r2SCAN predicts that the (001) surface plane of ZnAgYCa (P4mm) (terminated by Ca over Zn) has a workfunction of 3.16 eV.
r2SCAN predicts that the (01-12) surface of Ni3AuSi6 (R-3m) (ending in Si over Si and NiSi) has a surface formation energy of 1.34 J m-2.
r2SCAN predicts that the (10$\bar{1}$0) surface plane of D019 Co$_{3}$W (terminated by 2 Co over WCo) has an outward displacement of the outermost Co atoms relative to the slab centre of -0.01 Å.
HSE06 predicts that cobalt interstitial migration in monoclinic hafnium dioxide (P2$_{1}$/c) (q = 0, unpaired electrons: 1) has a migration barrier within the (1 0 0) plane of 2.19 eV.